Y6Zn5In (space group Immm); r²SCAN; real dielectric function ε1(633 nm) 3.4; ε2 at 633 nm 19
Ca2CuAu3Ge4 (space group P-4m2); r²SCAN; real dielectric function ε1(633 nm) -6.0; ε2 at 633 nm 9.4
KLa4Te5 (space group Immm); r2SCAN+rVV10; real dielectric function ε1(633 nm) 2.8; ε2 at 633 nm 3.3
WRh2Pt4 (space group C2/m); r²SCAN; real dielectric function ε1(633 nm) -10; ε2 at 633 nm 43
MgPd5P2 (space group Immm); r²SCAN; real dielectric function ε1(633 nm) -4.9; ε2 at 633 nm 15
In3O3N (space group Ima2); r²SCAN; real dielectric function ε1(633 nm) 5.4; ε2 at 633 nm 0.90
Sc3Ag (space group Imma); r²SCAN; real dielectric function ε1(633 nm) -2.4; ε2 at 633 nm 17
Ti2CoZn2 (space group I4/mmm); r²SCAN; real dielectric function ε1(633 nm) 3.4; ε2 at 633 nm 23